First-principles data

formula & system & method & remark & molecular E$_{ads}$, negative for exothermic adsorption [eV] \\
\hline
amorphous HfO$_{2}$ film surface with an areal OH density of 6.7/nm² & (cyclopentadienyl)tris(dimethylamido)hafnium adsorbed on a full inhibitor layer of trimethoxy(phenyl)silane (bound by SiPh(OMe)3 + H* → SiC8H11O2* + CH4O; 2.5 per nm²), 1.19 nm² cell & optB88-vdW//r2SCAN+rVV10 & not checked against measurements; one patch of a glass that a learned potential made & -1.06 \\
pristine TiN(100) & tricarbonyl(trimethylenemethane)ruthenium adsorbed on a full inhibitor layer of p-toluidine (bound by toluidine → C7H8N* + ½ H2; 5.6 per nm²), 1.78 nm² cell & r2SCAN+rVV10 & not checked against measurements; its electronic state is in doubt & -0.38 \\
W(110) (clean surface) & dimethylbis(methylcyclopentadienyl)hafnium adsorbed on a full inhibitor layer of butanethiol (bound by BuSH → C4H9S* + ½ H2; 6.1 per nm²), 1.48 nm² cell & rev-vdW-DF2//r2SCAN+rVV10 & not checked against measurements & -0.43 \\
dehydrated a-SiO$_{2}$ (1.4 free OH nm⁻², strained and exposed Si) & H2 adsorbed on a full inhibitor layer of aniline (bound by aniline → C6H6N* + H*; 1.4 per nm²), 1.45 nm² cell & optB88-vdW//r2SCAN+rVV10 & r2SCAN+rVV10 missed its lab check on layers' densities and losses; one patch of a glass that a learned potential made; the slab has a lower form & -0.10 \\